* (2×1) phase of H-capped Si(001), reaction GeH3SiH3(g) + H* → GeH3* + SiH4(g) (exchange with a surface group; the molecule's Ge atom gives one of its own H atoms to the leaving group, and takes the surface's) at a surface Si atom, simulation box cross-sectional area: 2.36 nm2: transition-state theory on rev-vdW-DF2//r2SCAN+rVV10 (remark: not checked against measurements) log10 of the rate constant (s⁻¹) for reaction from the adsorbed state at 800 °C 6.5, log10 of the rate constant (s⁻¹) for reaction from the adsorbed state at 1000 °C 7.5
* hydroxylated α-cristobalite SiO2(101) (single silanols, 4.9 OH/nm²), reaction O-TiBr3* + H2O → O-TiBr2(OH)* + HBr (co-reactant's ligand exchange; following O-H* + TiBr4 → O-TiBr3* + HBr; the grafted Ti is bonded to one O of the surface), simulation box cross-sectional area: 1.63 nm2: transition-state theory on HSE06-D3(BJ)//r2SCAN+rVV10 with a CCSD(T) cluster correction (remark: r2SCAN+rVV10 missed its lab check on barriers) log10 of the rate constant (s⁻¹) for reaction from the adsorbed state at 400 °C 4.8
* otherwise clean Si(111)-2×2 with adatoms, reaction F* + H* → HF(g) (recombinative desorption) at an adatom and the nearest rest atom (Ge-F and Ge-H), slab model with a 1.54 nm² lateral cell: transition-state theory on HSE06-D3(BJ)//r2SCAN+rVV10 (remark: r2SCAN+rVV10 missed its lab check on barriers) log10 of the rate constant in s⁻¹ at 400 °C 0.1, log10 of the rate constant in s⁻¹ at 600 °C 3.2, log10 of the rate constant in s⁻¹ at 800 °C 5.1, log10 of the rate constant in s⁻¹ at 1000 °C 6.4
* Cl-terminated Ge(001)-(2×1) except at the reaction site, reaction Br* + H* → HBr(g) (recombinative desorption) at the two atoms of one dimer (Ge-Br and Ge-H), slab model with a 2.56 nm² lateral cell: transition-state theory on HSE06-D3(BJ)//r2SCAN+rVV10 (remark: r2SCAN+rVV10 missed its lab check on barriers; the products lie above the transition state) log10 of the rate constant in s⁻¹ at 300 °C -0.4, log10 of the rate constant in s⁻¹ at 400 °C 1.6, log10 of the rate constant in s⁻¹ at 500 °C 3.1